Simulation summary

Ga2 O1 Sc4 (space group #139) | SevenNet-l3i5 (machine-learned potential) | elastic stiffness constant C44 13.32 GPa | Hill-averaged Poisson ratio 0.364 | longitudinal acoustic velocity (polycrystalline average) 5.373 km/s | transverse acoustic velocity vT in polycrystalline form 2.481 km/s | ΘD (elastic) 312.6 K
Ge3 Se1 Sn2 Te4 (space group #8), neutral tellurium-site vacancy (site 2 of 4), 30-atom host supercell | r²SCAN+rVV10 | average outward relaxation of the first-neighbor shell around the defect -0.108 Å | maximum host-atom displacement 1.058 Å
Pd4 Pt1 Zr1 (space group #216) | DFT (LDA) | density of states N(E) averaged over approximately EF ± 0.4 eV 0.647 states/eV per atom
Ba1 Ca4 P4 Sr1 (space group #12) | DFT (r2SCAN) | volume per atom 29.9 Å³/atom